Computed values

According to DD-r2SCAN, the complex formed by Au at a substitutional site and Te at a substitutional site in diamond cubic silicon (total spin moment of 1 μB in the 0 charge state and 0 μB in the -1 charge state) (remark: the carrier changes its orbital on the way; from an extrapolated curve; such barriers missed their lab check, and real ones can be far lower) has a classical capture barrier from the configuration-coordinate curves (electron capture at charge 0) of 0.02 eV and a classical capture barrier from the configuration-coordinate curves (hole capture at charge -1) of 1.05 eV.

According to hybrid DFT (HSE06), La on Hf's site next to interstitial H in monoclinic HfO2 (P21/c) (net spin 1 μB at charge +1 and 0 μB at charge 0, in a metastable form at charge 0) (remark: the host also self-traps holes; from an extrapolated curve; such barriers missed their lab check, and real ones can be far lower) has a classical capture barrier from the configuration-coordinate curves (hole capture at charge 0) of 0.07 eV and a Marcus capture barrier (hole capture at charge 0) of 0.10 eV.

At the HISS level, Au substituting for Si in beta-silicon nitride (total spin moment of 2 μB in the +1 charge state and 1 μB in the 0 charge state) (remark: the spin is unsure; such barriers missed their lab check, and real ones can be far lower) shows a classical capture barrier from the configuration-coordinate curves (hole capture at charge 0) of 0.00 eV and a Marcus capture barrier (hole capture at charge 0) of 0.00 eV.

At the HISS level, Ge substituting for Si in alpha-quartz silica (P3221) (total spin moment of 0 μB in the 0 charge state and 1 μB in the -1 charge state) (remark: the same atoms are lower as another defect; one vibration describes it poorly; from an extrapolated curve; such barriers missed their lab check, and real ones can be far lower) shows a classical capture barrier from the configuration-coordinate curves (electron capture at charge 0) of 0.46 eV, a Marcus capture barrier (electron capture at charge 0) of 0.39 eV and a Marcus capture barrier (hole capture at charge -1) of 2.36 eV.

According to HISS, Si substituting for N in hexagonal gallium nitride (overall spin moment 1 μB when the defect charge is +2, 2 μB when it is +1, metastable arrangement when it is +2) (remark: one charge is never the lowest (negative U); the same atoms are lower as another defect; the carrier changes its orbital on the way; from an extrapolated curve; such barriers missed their lab check, and real ones can be far lower) has a classical capture barrier from the configuration-coordinate curves (electron capture at charge +2) of 1.91 eV and a classical capture barrier from the configuration-coordinate curves (hole capture at charge +1) of 0.00 eV.

According to DFT (r2SCAN), P substituting for O in monoclinic IGZO (P2/m) (ordered cation arrangement, at the O site with 2 Ga and 2 Zn nearest neighbours, mean distance 2.03 Å, net magnetization 0 μB in charge state +1 and 1 μB in charge state 0, metastable structure in charge state +1) (remark: one charge is never the lowest (negative U); one vibration describes it poorly; such barriers missed their lab check, and real ones can be far lower) has a classical capture barrier from the configuration-coordinate curves (electron capture at charge +1) of 0.41 eV and a classical capture barrier from the configuration-coordinate curves (hole capture at charge 0) of 0.02 eV.

According to HISS, Pt on Ga's site in beta-Ga2O3 (C2/m) (on the Ga site with 6 O neighbours at a mean 2.00 Å, net spin 0 μB at charge +1 and 1 μB at charge 0) (remark: the host also self-traps holes; such barriers missed their lab check, and real ones can be far lower) has a classical capture barrier from the configuration-coordinate curves (hole capture at charge 0) of 0.93 eV and a Marcus capture barrier (hole capture at charge 0) of 0.85 eV.

According to DD-r2SCAN, a C monovacancy in 4H-silicon carbide (P63mc) (at a cubic (k) C lattice site, total spin moment 0 μB in the 0 charge state and 1 μB in the -1 charge state) (remark: a lower electronic state was found; one charge is never the lowest (negative U); the carrier changes its orbital on the way; from an extrapolated curve; such barriers missed their lab check, and real ones can be far lower) has a classical capture barrier from the configuration-coordinate curves (electron capture at charge 0) of 0.00 eV.